Simulation summary

crystal, space group, case, functional, remark, EA [eV]
HgCd3Cl5Br3, "Cm, #8", "2D form, 2-layer-thick film", DFT-LDA, doubtful, 5.25
(11-20) AlInSbAs surface, "P3m1, #156", film thickness 19.7 Å, PBEsol0, -, 4.02